DFT results

Task: estimate the DFT-HSE06 result for an added F atom (bonded to 2 In at 2.13 to 2.32 Å and 1 Ga at 2.17 Å; 2.8 Å into the amorphous In3GaZn2O8 from the interface) at an O vacancy with added F (charge +1; 2.8 Å into the amorphous In3GaZn2O8 from the interface) in a stack of amorphous In₃GaZn₂O₈ with an amorphous HfO₂ overlayer (remark: one small model of the interface).
Answer: q_F (IAO, ground state) -0.49 e